First-principles data

Formula, Space group, Case, Method, Remark, Electron work function [eV]
YbAuSb, -, "(10-10)-cut slab, ~8 Å thick, outermost Au replaced by Ag", PBEsol, -, 4.22
Cu3Sn, -, "(0001)-cut slab, ~8 Å thick, outermost Sn replaced by Sb", LDA, -, 4.68
V3Au2, I4/mmm, "(110) surface, 4.3 Å film", TM, -, 4.60
Ru5Rh, #12, "(100) face, slab thickness = 4.7 Å", HSE06, -, 4.54
Au2Zn3, #43, "(100) face, slab thickness = 6.9 Å", SG4, -, 4.55
TiTaWAl, #216, "(110) face, slab thickness = 9.0 Å", r2SCAN, -, 4.66
BaSrCuGe, R3m, "(11-20) surface, 4.3 Å film", r2SCAN, -, 2.49
Sc2BiO, #129, "(001) face, slab thickness = 8.3 Å", r²SCAN+rVV10, -, 3.21
Ti3Pd4In2, P-3m1, "(10-10) surface, 3.8 Å film", HSE06, -, 3.93
LaFe2Si, #166, "(11-20) face, slab thickness = 4.0 Å", PBEsol+SOC, -, 3.68
IrGe4, #68, "(001) face, slab thickness = 8.5 Å", optB88-vdW, -, 4.65
Co5NiGa6, #65, "(010) face, slab thickness = 6.0 Å", PBEsol, -, 4.94
La2PtAl, #160, "(11-20) face, slab thickness = 13.6 Å", r2SCAN, -, 3.20
alpha-dicobalt silicide, -, "(110) face, slab thickness = 5.8 Å", HSE06, doubtful, 4.51
MoNiB2, -, "(001)-cut slab, ~13 Å thick, indexed on the ordered crystal's axes, outermost Ni replaced by Pt", PBEsol, -, 5.16
Zr2IrPtSi2, Pmn21, "(100) surface, 5.8 Å film", PBEsol, -, 4.43